Computed values

[DFT (PBEsol)] YSc₂In₂N₅ in #71 (remark: doubtful): CBM effective mass = 0.64 m₀
[DFT (PBEsol)] Sn₂Ge₂SeS₂Te in #6, Pm order with 44% unlike pairs: cell length a = 4.585 Å, lattice parameter b = 3.953 Å, lattice constant c = 10.64 Å, D_calc = 5.627 g/cc, mean nearest-neighbour (NN) spacing = 2.607 Å
[GW (G0W0@PBE)] BiSbO₄ in #65, +0.8% uniaxial strain along [001]: calculated smallest direct gap = 2.665 eV
[hybrid DFT (HSE06)] Si3Ge5 in P3m1: calculated smallest direct gap = 1.029 eV